When HfAgZn4 in P4/mmm is calculated with PBEsol, the N(E) within ~0.2 eV of E<sub>F</sub> is 0.359 states/eV per atom, the shear modulus (VRH average) is 52.58 GPa, the Young's modulus E in the Hill approximation is 136.3 GPa, the elastic tensor component C<sub>11</sub> is 157.6 GPa, the elastic tensor component C<sub>12</sub> is 88.11 GPa and the elastic tensor component C<sub>13</sub> is 93.47 GPa.
We ran PBEsol on platinum digermanide in Pnnm (+3.6% strain applied along the [001] axis) and found that its N(E) within ~0.2 eV of E<sub>F</sub> is 0.410 states/eV per atom, its E(ε) − E(0) is 5.952 meV per atom and its uniaxial stress σ (positive in tension) is 2.390 GPa.
When Rh<sub>5</sub>Mo in P-62m is calculated with LDA, the N(E) within ~0.2 eV of E<sub>F</sub> is 1.089 states/eV per atom.
When Al<sub>4</sub>Ni<sub>2</sub>TaTi in Pmm2 (-2% strain applied along the [001] axis) is calculated with optPBE-vdW, the N(E) within ~0.2 eV of E<sub>F</sub> is 0.782 states/eV per atom, the E(ε) − E(0) is 3.357 meV per atom and the uniaxial stress σ (positive in tension) is -3.361 GPa.
When NiAs-type TiSe in P63/mmc (-2% biaxial strain in the (11-20) plane) is calculated with HSE06, the N(E) within ~0.2 eV of E<sub>F</sub> is 0.294 states/eV per atom, the E(ε) − E(0) is 6.704 meV per atom and the direction-averaged in-plane stress σ<sub>ip</sub> (positive for tension) is -4.159 GPa.
When Nb3Rh in Fm-3m is calculated with rSCAN, the N(E) within ~0.2 eV of E<sub>F</sub> is 0.616 states/eV per atom and the average band velocity magnitude at E<sub>F</sub> is 3.759 10⁵ m/s.
When RuMoZr in I4mm (in the ZrTaRu lattice) is calculated with WC, the N(E) within ~0.2 eV of E<sub>F</sub> is 1.444 states/eV per atom and the average band velocity magnitude at E<sub>F</sub> is 2.535 10⁵ m/s.
We ran PBEsol on CuAl2-type Zr<sub>2</sub>Rh and found that its N(E) within ~0.2 eV of E<sub>F</sub> is 1.363 states/eV per atom.
We ran r2SCAN on ZnCaBa in I4mm and found that its N(E) within ~0.2 eV of E<sub>F</sub> is 0.931 states/eV per atom, its average band velocity magnitude at E<sub>F</sub> is 3.754 10⁵ m/s, its Drude plasma energy ħω_p averaged over directions is 3.469 eV, its intraband plasma frequency ω<sub>p</sub> (E ∥ ab) is 3.482 eV, its bare c-axis plasma frequency ω<sub>p</sub>,c is 3.441 eV and its mean ρ<sub>0</sub> × λ over crystal directions is 17.89 10⁻¹⁶ Ω m².
We ran LDA on TlLa<sub>2</sub>Te in Cmcm and found that its N(E) within ~0.2 eV of E<sub>F</sub> is 0.773 states/eV per atom.
When Cu<sub>2</sub>Hg<sub>2</sub>CdTe<sub>5</sub> in R3m is calculated with SOGGA11, the N(E) within ~0.2 eV of E<sub>F</sub> is 0.546 states/eV per atom.
We ran LDA on 2H-niobium disulfide (under biaxial strain of -2.4% in the (0001) plane) and found that its N(E) within ~0.2 eV of E<sub>F</sub> is 0.784 states/eV per atom, its E(ε) − E(0) is 17.89 meV per atom and its direction-averaged in-plane stress σ<sub>ip</sub> (positive for tension) is -6.629 GPa.